HSE06 gives monoclinic cadmium zinc oxide CdZn7O8 [Cm, No. 8] a calculated fundamental gap including spin–orbit effects of 2.22 eV, a theoretical density of 5.83 g/cm³ and an energy above the lowest-energy combination of other phases of 20 meV per atom.
learned potential, on a structure that it relaxed and DFT didn't gives the (110) surface of tetragonal Ir-Pd-Be compound IrPd2Be3 [P4/mmm, No. 123] a CO adsorption energy from a machine learning potential (structure relaxed with that potential, not DFT) of -2.20 eV.
r2SCAN gives monoclinic manganese nitride Mn6N5 [C2/m, No. 12] a bulk elastic modulus of 155 GPa.
an optimally tuned hybrid (PBE-based) predicts that tetragonal strontium hafnium oxide Sr2HfO4 [P42/ncm, No. 138] has an optimally tuned short-range exact-exchange fraction of 26.5 % and a Wannier function spread (tuning orbital) of 1.27 Å².
r²SCAN+rVV10 gives tetragonal Cu-Al compound CuAl5 [P4/mmm, No. 123] a theoretical density of 3.67 g/cm³, an energy above the lowest-energy combination of other phases of 45 meV per atom, a cohesive energy of 3.86 eV atom⁻¹ and an electronic DOS g(EF) of 0.35 per eV per atom.
the study of adsorption in HSE06+D4 (starting from r²SCAN's structures) gives the (211) surface of tetragonal tantalum gallium boride Ta5GaB2 [I4/mcm, No. 140] an E_ads of OH (HSE06+D4) of -2.802 eV.
r²SCAN+rVV10 predicts that La4AuI5 [C2/m] has a shear elastic modulus of 13 GPa and a modulus of elasticity of 33 GPa.
r²SCAN+rVV10, averaged at 300 K predicts that monoclinic zinc titanium niobium oxide ZnTiNb2O8 [C2/c, No. 15] has an average hole effective mass of 2.25 m0.
r²SCAN, against HSE06's band edges predicts that a tungsten atom occupying a vanadium lattice site in monoclinic zinc vanadium oxide Zn4V2O9 [P21, No. 4] has a donor level below the CBM of 0.93 eV and a deepest defect transition level, from the nearer of the VBM and CBM of 0.93 eV.
r2SCAN gives orthorhombic La-Ni-Zn-Al compound LaNi2ZnAl4 [Immm, No. 71] a heat of formation of -0.6 eV atom⁻¹.
r²SCANh predicts that monoclinic radium strontium niobium oxide RaSr7Nb16O32 [Cm, No. 8] has a heat of formation of -2.9 eV atom⁻¹.
r2SCAN gives TiNbCu2 [P4/nmm] a net magnetic moment μ of 0.0 μB/atom.
r2SCAN predicts that the (001) surface of orthorhombic KGe3As3 [Pnma, No. 62] has an ionization energy of 3.3 eV.
r²SCAN+rVV10, against HSE06's band edges predicts that substitutional iron in rhombohedral C60 polymer (C) [R-3m, No. 166] has a donor level below the CBM of 0.68 eV, a deepest defect transition level, from the nearer of the VBM and CBM of 0.64 eV, a defect luminescence band maximum of 0.55 eV and a classical capture barrier height in the configuration coordinate diagram of 0.58 eV.
r2SCAN gives hexagonal W-Os compound WOs3 [P63/mmc, No. 194] a theoretical density of 21.68 g/cm³, an energy above the lowest-energy combination of other phases of -4 meV per atom, a cohesive energy of 8.13 eV atom⁻¹ and an electronic DOS g(EF) of 0.79 per eV per atom.
HSE06, as a correction to r²SCAN+rVV10 predicts that the (001) surface of monoclinic Pb4(CO3)Br6·H2O [P21/m, No. 11] has a HSE06-calculated ionization energy (IE) of 7.32 eV.
PBEsol predicts that cubic palladium selenide Pd3Se4 [Fd-3m, No. 227] (compare: mixture) has a DFT energy gap at the PBEsol level of 0.00 eV.
r2SCAN predicts that the (311) surface of cubic indium aluminum phosphide In7AlP8 [F-43m, No. 216] has a surface energy γ of 0.9 J/m².
r2SCAN gives orthorhombic hafnium germanide HfGe [Pnma, No. 62] (NM calculation) a theoretical density of 11.49 g/cm³, a cohesive energy of 5.81 eV atom⁻¹ and an electronic DOS g(EF) of 0.169 per eV per atom.
r²SCAN0 predicts that tetragonal barium copper hafnium oxide Ba15CuHf16O48 [I4mm, No. 107] (remark: the magnetic order is undecided) has a net magnetic moment μ of 0.0 μB/atom.
r²SCAN+rVV10 gives the (100) surface of TlBiP2S6 [P21] a surface energy γ of 0.3 J/m².
LDA gives trigonal strontium tantalum oxide Sr4Ta2O9 [P-3c1, No. 165] (compare: structure) a LDA equilibrium volume of 14.54 Å3/atom and a formation energy in the local density approximation of -3.311 eV atom⁻¹.
a learned potential (on structures that it relaxed and DFT didn't) predicts that inverse spinel Zn2SnO4 [Imma, No. 74] (ion: H, by: interstitial, directions: 1) has a MLIP migration barrier of interstitial H along the lowest-energy path of 0.258 eV.
r2SCAN predicts that Ca3Pt2P3 [Cmcm] has a bulk elastic modulus of 81 GPa.